DFT results

N vacancy near the Si3N4/polar-Al0.25Ga0.75N interfaces, at 1.4 Å into Al0.25Ga0.75N off interface 1, the Al0.25Ga0.75N (0001) metal-polar face bordering Si3N4, with bonds to 4 Ga
functional: HSE06
remark: one site in one model; this method missed its lab check
isotropic Ga-69 hyperfine coupling constant of the atom with the largest spin density, charge state 0: 1384.4 MHz